Computed values

Mn2CrSe4 (P-42m), on the lattice of Cu2CrSe4 by PBEsol+DMFT -> highest long-lived on-site d-electron moment in the paramagnetic (PM) phase 3.308 μB, largest instantaneous d-shell magnetic moment 3.545 μB
CrMnPt6 (P4/mmm), -2% biaxial strain in the (110) plane by PBEsol+DMFT -> highest long-lived on-site d-electron moment in the paramagnetic (PM) phase 3.930 μB, largest instantaneous d-shell magnetic moment 4.039 μB
Ba3Mn2O9Sc (P-3m1) by PBEsol+DMFT (remark: doubtful: the run may have ended in a false, metastable or unconverged electronic or spin state) -> highest long-lived on-site d-electron moment in the paramagnetic (PM) phase 2.289 μB, largest instantaneous d-shell magnetic moment 2.732 μB
Al2HfN2V (Amm2) by PBEsol+DMFT -> highest long-lived on-site d-electron moment in the paramagnetic (PM) phase 0.589 μB, largest instantaneous d-shell magnetic moment 1.917 μB, quasi-particle mass in units of the bare band mass 1.399
Co4FeSn5 (P4/mmm), on the lattice of FeCo4Ga5 by PBEsol+DMFT -> highest long-lived on-site d-electron moment in the paramagnetic (PM) phase 0.224 μB, largest instantaneous d-shell magnetic moment 1.572 μB, quasi-particle mass in units of the bare band mass 1.356
NiO6Ta2 (P-421m) by PBEsol+DMFT -> highest long-lived on-site d-electron moment in the paramagnetic (PM) phase 1.860 μB, largest instantaneous d-shell magnetic moment 1.905 μB
CrPd3 (I4/mmm) by PBEsol+DMFT -> highest long-lived on-site d-electron moment in the paramagnetic (PM) phase 4.080 μB, largest instantaneous d-shell magnetic moment 4.211 μB
CoMn4Ni4Pt (P4/m), +1% biaxial strain in the (001) plane by PBEsol+DMFT (remark: not the ground state) -> highest long-lived on-site d-electron moment in the paramagnetic (PM) phase 3.411 μB, largest instantaneous d-shell magnetic moment 3.601 μB
AuGaPdPt (P4mm) by PBEsol+DMFT -> highest long-lived on-site d-electron moment in the paramagnetic (PM) phase 0.018 μB, largest instantaneous d-shell magnetic moment 0.692 μB, quasi-particle mass in units of the bare band mass 1.008
Ba2CuFeO3S (P4/nmm), -1.2% biaxial strain in the (100) plane by PBEsol+DMFT -> highest long-lived on-site d-electron moment in the paramagnetic (PM) phase 4.672 μB, largest instantaneous d-shell magnetic moment 4.703 μB
AlCuF6 (P3) by PBEsol+DMFT -> highest long-lived on-site d-electron moment in the paramagnetic (PM) phase 1.802 μB, largest instantaneous d-shell magnetic moment 1.849 μB
CrIr6V (P4/mmm) by PBEsol+DMFT -> highest long-lived on-site d-electron moment in the paramagnetic (PM) phase 1.177 μB, largest instantaneous d-shell magnetic moment 2.303 μB, quasi-particle mass in units of the bare band mass 1.641